DFT results

Within DFT-LDA, a sheet of GeBiInTe4 (-0.5% biaxial strain in its plane) is found to have a me* of 0.23 m_e.
Within DFT (PBE), CdZnTe2 (No. 160) (+1% uniaxial strain along [11-20]) is found to have a me* of 0.06 m_e.
Zr3Si3N8 (No. 146) (-3% biaxial strain in the (0001) plane) was studied in DFT-LDA, where its me* equals 1.26 m_e.
Within DFT (PBE), InGaAl2S6 (No. 146) is found to have a me* of 0.15 m_e.
Ge3SSeTe (No. 8) was studied in DFT (PBE), where its me* equals 0.20 m_e.
WMoO6 (No. 225) was studied in DFT (PBE) (remark: doubtful: the gap is so narrow that the bands may be inverted), where its me* equals 0.22 m_e.
Sr2HfSnO6 (No. 83) (+1.6% uniaxial strain along [100], other dimensions held) was studied in DFT (PBE) (remark: doubtful), where its me* equals 0.37 m_e.
Within LDA+U, Sn2ZrTiO6 (No. 123) (remark: doubtful) is found to have a me* of 0.88 m_e.